DFT results

trigonal CuScS2 (11-20) on rhombohedral CuRhO2 (01-12) by r²SCAN+rVV10 -> work of separation per unit area 1.37 J/m^2, shortest film–substrate distance 2.00 Å, potential step due to the interface dipole 0.07 eV
hexagonal Ti (0001) on cubic PrHg (110) by r²SCAN+rVV10 -> work of separation per unit area 2.74 J/m^2, shortest film–substrate distance 2.76 Å, ΔΦ (Ti relative to PrHg) 1.22 eV